Simulation summary

clean (100) surface of copper, surface Cu atom (bonded to 8 Cu, and to F of the adsorbate; 0.1 Å above the adsorbate-free surface's top heavy atom; one of 4 alike) beside reacted XeF2 (split into Xe (on Cu) and 2 × F (on Cu)), coverage 0.99 × 10¹⁴ cm⁻² by r²SCAN ΔSCF on r²SCAN+rVV10 geometries (remark: its lab check passed, but had no case like this; other products may be lower) -> EB(Cu 2p3/2) (EF = 0, calibrated to one experimental line) 932.17 eV, EB(Cu 2p3/2) − EB(substrate Cu 2p3/2) -0.63 eV, Cu 2p3/2 CLS in the initial-state approximation, relative to the substrate peak -0.76 eV, final-state relaxation term in BE(Cu 2p3/2) − BE(substrate Cu 2p3/2) 0.13 eV